lithium niobium chloride (LiNb6Cl19) (Pmma), S on the Cl site (SCl), site 4j at 0.15 0.5 0.93, in the growth that favours it most / r2SCAN+rVV10 with HSE06 band edges / E_f(q = +1, E_F = E_VBM) 0.24 eV / E_f(q = 0, E_F = E_VBM) 0.43 eV / E_f(q = -1, E_F = E_VBM) 1.50 eV
vanadium boride (V3B4) (Immm), (112)-oriented surface, B termination above VB / r2SCAN / surface energy 3.05 J/m2